{"formula": "Fe2Sb2O7", "sg": "C2/m, no. 12", "xc": "PBEsol", "remark": "not the ground state", "average nearest-neighbor distance ⟨d_NN⟩ [Å]": 1.950, "lattice parameter along the a axis [Å]": 6.557, "unit cell dimension b [Å]": 8.663, "cell parameter along the c axis [Å]": 5.426, "lattice parameter β (conventional cell) [degrees]": 100.9}
{"formula": "BaRhZn2", "sg": "R3m, no. 160", "case": "on the lattice of BaRhCu2", "xc": "r2SCAN", "average nearest-neighbor distance ⟨d_NN⟩ [Å]": 2.656, "average of the 6 shortest interatomic distances from the Zn site [Å]": 2.553}
{"formula": "Zr6Ta3Ir2Rh", "sg": "Cmmm", "case": "+2.25% biaxial strain in the (100) plane, other dimensions held", "xc": "PBEsol", "average nearest-neighbor distance ⟨d_NN⟩ [Å]": 2.875, "shortest bond length from Ta to its first coordination sphere [Å]": 2.970, "maximum distance from Ta to its first-shell neighbors [Å]": 3.487}
{"formula": "AgSc4Zr", "sg": "P4/mmm, no. 123", "case": "on the lattice of MgSc4Zr", "xc": "r2SCAN", "average nearest-neighbor distance ⟨d_NN⟩ [Å]": 3.120, "average of the 12 shortest interatomic distances from the Ag site [Å]": 3.077}
{"formula": "ordered Si0.5Ge0.5", "sg": "P-6m2, no. 187", "case": "+1.2% shear strain between [0001] and [11-20]", "xc": "HSE06", "average nearest-neighbor distance ⟨d_NN⟩ [Å]": 2.389, "shortest bond length from Ge to its first coordination sphere [Å]": 2.395, "maximum distance from Ge to its first-shell neighbors [Å]": 2.476}
{"formula": "B3 aluminium arsenide", "case": "+3% shear strain between [001] and [110]", "xc": "r2SCAN", "average nearest-neighbor distance ⟨d_NN⟩ [Å]": 2.444, "shortest bond length from Al to its first coordination sphere [Å]": 2.444, "maximum distance from Al to its first-shell neighbors [Å]": 2.474}
{"formula": "Heusler MnFe2Si", "case": "+2.4% shear strain between [110] and [001]", "xc": "r2SCAN", "average nearest-neighbor distance ⟨d_NN⟩ [Å]": 2.373, "shortest bond length from Mn to its first coordination sphere [Å]": 2.380, "maximum distance from Mn to its first-shell neighbors [Å]": 2.425}
{"formula": "Au2In", "sg": "Cmcm", "case": "on the lattice of Li2In", "xc": "PBEsol", "average nearest-neighbor distance ⟨d_NN⟩ [Å]": 2.796, "d_avg (Au site to first-shell neighbours) [Å]": 2.973}
{"formula": "TeSe2", "sg": "C2", "case": "-3% uniaxial strain along [010], other dimensions held", "xc": "HSE06+D3", "average nearest-neighbor distance ⟨d_NN⟩ [Å]": 2.443, "shortest bond length from Se to its first coordination sphere [Å]": 2.379, "maximum distance from Se to its first-shell neighbors [Å]": 2.572}
{"formula": "rhombohedral tungsten(IV) sulfide", "case": "+1.2% shear strain between [11-20] and [1-100]", "xc": "HSE06+D3", "average nearest-neighbor distance ⟨d_NN⟩ [Å]": 2.386, "shortest bond length from S to its first coordination sphere [Å]": 2.386, "maximum distance from S to its first-shell neighbors [Å]": 2.396}
{"formula": "ordered CdS0.75Se0.25", "sg": "I4/mmm, no. 139", "case": "+2% uniaxial strain along [100], other dimensions held", "xc": "r2SCAN", "average nearest-neighbor distance ⟨d_NN⟩ [Å]": 2.727, "shortest bond length from Cd to its first coordination sphere [Å]": 2.682, "maximum distance from Cd to its first-shell neighbors [Å]": 2.826}
{"formula": "LuCo2BGe", "sg": "I4mm", "case": "on the lattice of LaCo2BGe", "xc": "r2SCAN", "average nearest-neighbor distance ⟨d_NN⟩ [Å]": 2.269, "average of the 12 shortest interatomic distances from the Lu site [Å]": 3.038}
{"formula": "MoSSe", "sg": "Cm, no. 8", "case": "+2.25% biaxial strain in the (100) plane, other dimensions held", "xc": "r²SCAN+D3(BJ)", "average nearest-neighbor distance ⟨d_NN⟩ [Å]": 2.456, "shortest bond length from Se to its first coordination sphere [Å]": 2.543, "maximum distance from Se to its first-shell neighbors [Å]": 2.548}
{"formula": "Ti4PAsBiSb", "sg": "P2/m, no. 10", "case": "+3% biaxial strain in the (001) plane, other dimensions held", "xc": "r2SCAN", "average nearest-neighbor distance ⟨d_NN⟩ [Å]": 2.592, "shortest bond length from P to its first coordination sphere [Å]": 2.424, "maximum distance from P to its first-shell neighbors [Å]": 2.474}
{"formula": "AlN (aluminium nitride)", "sg": "Fm-3m, no. 225", "case": "-3% biaxial strain in the (110) plane, other dimensions held", "xc": "r2SCAN", "average nearest-neighbor distance ⟨d_NN⟩ [Å]": 1.956, "shortest bond length from Al to its first coordination sphere [Å]": 1.956, "maximum distance from Al to its first-shell neighbors [Å]": 1.987}
{"formula": "TaIrGa5", "sg": "P4/mmm, no. 123", "case": "on the lattice of ZrIrGa5", "xc": "r2SCAN", "average nearest-neighbor distance ⟨d_NN⟩ [Å]": 2.634, "average of the 14 shortest interatomic distances from the Ta site [Å]": 2.959}
{"formula": "PrAuSn", "sg": "P63mc, no. 186", "case": "on the lattice of PrAuGe", "xc": "PBEsol", "average nearest-neighbor distance ⟨d_NN⟩ [Å]": 2.750, "average of the 3 shortest interatomic distances from the Sn site [Å]": 2.641}
{"formula": "MoZn3", "sg": "P4/mmm, no. 123", "case": "on the lattice of TaZn3", "xc": "r2SCAN", "average nearest-neighbor distance ⟨d_NN⟩ [Å]": 2.686, "average of the 12 shortest interatomic distances from the Mo site [Å]": 2.795}
{"formula": "Al3BP4", "sg": "R3m, no. 160", "case": "on the lattice of Al3BAs4", "xc": "r2SCAN", "average nearest-neighbor distance ⟨d_NN⟩ [Å]": 2.299, "d_avg (P site to first-shell neighbours) [Å]": 2.373}
{"formula": "MgSeO4 (magnesium selenate)", "sg": "Cmcm, no. 63", "case": "on the lattice of MgMoO4", "xc": "r2SCAN", "average nearest-neighbor distance ⟨d_NN⟩ [Å]": 1.718, "average of the 4 shortest interatomic distances from the Se site [Å]": 1.656}
{"formula": "TaHfMoS6", "sg": "P3m1", "case": "on the lattice of TaTiMoS6", "xc": "rVV10", "average nearest-neighbor distance ⟨d_NN⟩ [Å]": 2.488, "average of the 6 shortest interatomic distances from the Hf site [Å]": 2.521}
{"formula": "Rb2AuAgTe2", "sg": "C2/m, no. 12", "case": "on the lattice of Rb2AuAgSe2", "xc": "r2SCAN", "average nearest-neighbor distance ⟨d_NN⟩ [Å]": 2.895, "average of the 2 shortest interatomic distances from the Te site [Å]": 2.625}
{"formula": "alpha-divanadium pentoxide", "sg": "Pmmn, no. 59", "case": "+1.5% shear strain between [010] and [100]", "xc": "r2SCAN", "average nearest-neighbor distance ⟨d_NN⟩ [Å]": 1.686, "maximum distance from V to its first-shell neighbors [Å]": 2.028}
{"formula": "ordered Mg0.5Zn0.5O", "sg": "R3m, no. 160", "case": "+2% biaxial strain in the (0001) plane, other dimensions held", "xc": "PBEsol", "average nearest-neighbor distance ⟨d_NN⟩ [Å]": 1.993, "shortest bond length from Mg to its first coordination sphere [Å]": 1.996, "maximum distance from Mg to its first-shell neighbors [Å]": 1.999}